- Cd4HgSe2Te3 in R3m: PET-MAD-S 1.6+D3(BJ) (machine-learned potential) elastic constant C44 11.60 GPa, Poisson's ratio (Hill average) 0.362, longitudinal speed of sound in a polycrystal 3.144 km/s, transverse speed of sound in a polycrystal 1.462 km/s, elastic Debye temperature 154.2 K
- Ba₂SrLu₄O₉ in R3: MACE-MPA-0 (machine-learned potential) elastic constant C44 43.96 GPa, highest zone-centre vibration of the computed cell 656.9 cm⁻¹, energy of mixing from Ba3Lu4O9 and Sr3Lu4O9 in the R3 structure -8.485 meV/atom, Poisson's ratio (Hill average) 0.285, longitudinal speed of sound in a polycrystal 4.908 km/s, transverse speed of sound in a polycrystal 2.690 km/s